Computed values

r²SCAN+rVV10 run on a free-standing (111) film of 2 cation layers cut from polar orthorhombic (Pca21) Hf0.5Zr0.5O2, polar axis c, Hf and Zr in alternate planes, with 4 H2O taken up on each face and 1 × (H⁺ taken off on the positive face and H⁺ added on the negative face) per 45 Å² cell (remark: not checked against measurements) finished: fraction of the bulk polar displacement present at the slab centre, along the bulk polar direction = 105 %, size of the in-plane polar shift between the cation and anion sublattices in the middle of the film = 0.240 Å, polar displacement of cations relative to anions at the film center, toward the positive surface = 0.184 Å
r²SCAN+rVV10 run on Pca2_1 ZrO2 (100) slab in vacuum (6 cation layers), polar axis along c, 1 HF adsorbed on each surface per 26 Å² cell (remark: not checked against measurements) finished: fraction of the bulk polar displacement present at the slab centre, along the bulk polar direction = 94 %, size of the in-plane polar shift between the cation and anion sublattices in the middle of the film = 0.271 Å, unsigned cation–anion polar displacement along the film normal at mid-thickness = 0.000 Å
r²SCAN+rVV10 run on Pca2_1 HfO2 (101) slab in vacuum (8 cation layers), polarization axis c, +3% applied biaxial strain, 1 OH⁻ bound to the positively poled surface and as many H⁺ to the negatively poled one per 39 Å² cell (remark: not checked against measurements) finished: fraction of the bulk polar displacement present at the slab centre, along the bulk polar direction = 106 %, size of the in-plane polar shift between the cation and anion sublattices in the middle of the film = 0.178 Å, polar displacement of cations relative to anions at the film center, toward the positive surface = 0.204 Å